DFT results

According to r²SCAN+rVV10, vacancy-compensated Ga-doped ZrO2 (monoclinic, P21/c) with 12.5% Ga on cation sites and 3.12% vacancies on O sites (polar-phase (001) in-plane lattice, ε∥ = +2%, this phase in its lowest-energy epitaxial orientation, single quasirandom Zr28Ga4O62 supercell) (remark: not checked against measurements) has a shortest edge of the pseudocubic cell of 5.088 Å, a middle edge of the pseudocubic cell of 5.144 Å and a longest edge of the pseudocubic cell of 5.367 Å.